Computed values

Calculations on Cs4 H1 I1 Te1 (I4mm, No. 107) with PET-MAD-S 1.6+D3(BJ) (machine-learned potential) yield a polycrystalline shear modulus in the Voigt-Reuss-Hill approximation of 5.39 GPa, an aggregate Young's modulus Y (VRH) of 13.99 GPa, a c11 of 19.56 GPa, a c12 of 4.35 GPa, a c13 of 9.06 GPa and a c33 of 20.67 GPa.